Simulation summary

2,4-pentanedione (enol form) adsorbed on the bare (100) surface of TaC (undissociated, 0.78 molecules/nm²) was studied in r2SCAN+rVV10, where its shortest C_ads–Ta_surf bond distance equals 2.35 angstrom, its shortest O_ads–Ta_surf bond distance equals 2.07 angstrom, its maximum change in C–O bond length upon adsorption equals 0.208 angstrom, its largest change in carbon-carbon bond length on adsorption equals 0.115 angstrom and its maximum change in O–H bond length upon adsorption equals -0.052 angstrom.
The recoil ejection of ZnCl from the surface of initially bare wurtzite ZnO(10-10), then modified (O replaced by 2 Cl: 1.5 per nm²) (kick along the outward normal to the group ZnCl as a whole with ligands that it shared with its neighbours, which has 2 Zn-O, 1 Zn-Cl and 2 Cl-Zn bonds to the surface and whose Zn lies 2.85 Å below the highest atom, 1.34 nm² cell at 0 K, one trajectory after a recoil of 6.541 eV, the departing fragment being the kicked atoms with any ligands that hung on them, less any that have broken away) was studied in r2SCAN molecular dynamics, where its fragment rise at 15.69 fs equals 0.54 angstrom, its fragment rise at 33.17 fs equals 1.06 angstrom, its fragment rise at 51.17 fs equals 1.52 angstrom, its fragment rise at 72.17 fs equals 2.00 angstrom, its fragment rise at 99.17 fs equals 2.51 angstrom and its fragment rise at 129.17 fs equals 3.00 angstrom.
An H atom (neighbours Zn at 1.64 Å (which has 3 O), In at 1.86 Å (5 O); nearest O at 2.56 and 2.61 Å) at interstitial H (charge -1; as H on metal; nearest metals Zn at 1.6 Å, In at 1.9 Å, In at 2.8 Å, Ga at 3.1 Å and In at 3.4 Å) in amorphous In-Ga-Zn-O (In:Ga:Zn = 3:2:1) was studied in r2SCAN meta-GGA (remark: such values missed their lab check, which had only other elements; a learned potential made the glass; usually not the lowest form at this charge; includes a lasting rearrangement of the glass), where its ²H quadrupole coupling C_Q (eQV_zz/h) equals 0.086 MHz and its η_Q equals 0.12.
Within rev-vdW-DF2, the band of the Si-O stretch of OH bonded to Si (the lower in wavenumber of 2 such; one mode per cell) at the reacting site after the step O-H* + SiMe3(NMe2) → O-SiMe2(NMe2)* + CH4 on amorphous SiO2 with 4.1 OH/nm² (1.5 nm² supercell) (remark: such values missed their lab check in r2SCAN+rVV10; one small patch, and a learned potential made the glass; the product may have lower forms) is found to have a band position (harmonic approximation) of 904 cm^-1.